Simulation summary

## MgTi4GaN2 (P-6m2)
r²SCAN results
(ρλ)_max (worst transport axis): 37.0 ×10⁻¹⁶ Ω m²

## Rh2GeAs (Pmc21)
r²SCAN results
unsigned quadrupole coupling constant (QCC) of As: 62.6 MHz
frequency of the uppermost As NQR line: 35.3 MHz

## ordered K0.5Na2.5P (#71)
r2SCAN+rVV10 results
conduction-band effective mass along a: 0.13 m₀
effective electron mass in the b direction: 0.15 m₀
conduction-band effective mass along c: 0.15 m₀

## La-Mg-Sn compound LaMgSn2 (#121)
r²SCAN results
Sn 5p electron count per atom (filled states): 3.0
E_F-referenced center of mass of the occupied Sn 5p partial DOS: -2.18 eV

## Sc-Cu-Ag-Ga compound Sc4Cu2AgGa (#166)
r²SCAN results
main component V_zz of the EFG tensor at Ga: -0.54 ×10²¹ V/m²
quadrupole asymmetry parameter for gallium: 0.00
unsigned quadrupole coupling constant (QCC) of Ga: 2.22 MHz
frequency of the uppermost Ga NQR line: 1.11 MHz

## HRhS2 (#160)
r2SCAN+rVV10 results
energy above the hull (EAH): 56 meV atom⁻¹
cohesive energy: 3.99 eV atom⁻¹
ρ: 4.34 g/cc

## CrF5MgS (#2)
r2SCAN+U results
elastic tensor component C11: 118 GPa
elastic tensor component C12: 31.9 GPa
elastic tensor component C13: 18.2 GPa
elastic tensor component C22: 84.6 GPa
elastic tensor component C23: 26.2 GPa
elastic tensor component C33: 138 GPa

## FNO3Xe (#14)
r2SCAN+rVV10 shifted to the HSE06 gap results
long-wavelength index of refraction: 1.82
electronic contribution to the dielectric constant: 3.32
n(589 nm): 1.87
long-wavelength birefringence: 0.428
refractive-index anisotropy at 589 nm: 0.485
Abbe value: 22

## Pt6CuAl (P4/mmm)
r²SCAN results
spectral width of the indefinite-permittivity range: 0.00 eV
average interband contribution to Im(ε) in the 800–2500 nm range: 40

## Fe-Rh compound Fe4Rh3 (#139)
r²SCAN results
unscreened Drude plasma frequency ħω_p: 5.41 eV
minimum unscreened ħω_p over polarizations: 4.75 eV
energy of the lowest-lying plasmon: 21.17 eV
quasi-static Q_LSPR (−ε_1/ε_2) at 633 nm: 0.20
percentage of solar radiation absorbed by an opaque slab: 36 %
daylight transmittance of a 10 nm film: 18 %

## C4H6NO5Rh (#14)
r2SCAN+rVV10 results
average QTAIM atomic volume of N: 13.5 Å3
average QTAIM atomic volume of H: 6.2 Å3
average QTAIM atomic volume of Rh: 12.8 Å3
average QTAIM atomic volume of C: 7.7 Å3
average QTAIM atomic volume of O: 15.2 Å3

## lanthanum yttrium germanide (LaY2Ge4) (#71)
r²SCAN results
average QTAIM charge of La: 1.40 e
average QTAIM charge of Y: 1.56 e
average QTAIM charge of Ge: -1.13 e

## Pt6AgIn8 (R-3)
r²SCAN results
absorption cross section per particle volume (C_abs/V) for a small sphere immersed in water, 400 to 700 nm: 17 μm²/μm³
absorption cross section per particle volume (C_abs/V) for a small sphere immersed in water, 700 to 1350 nm: 6.9 μm²/μm³

## C12H16Cl4CuN2 (C2/c)
r2SCAN+rVV10 shifted to the HSE06 gap results
long-wavelength index of refraction: 1.71
electronic contribution to the dielectric constant: 2.92
n(589 nm): 1.74
long-wavelength birefringence: 0.203
refractive-index anisotropy at 589 nm: 0.216
Abbe value: 22

## C2H12Cl4N6Zn (#2)
r2SCAN+rVV10 results
valence-band separation E_v1 − E_v2: 0.00 eV

## ScCo3Al2 (P-3m1)
r²SCAN results
volume per atom: 12.6 Å3/atom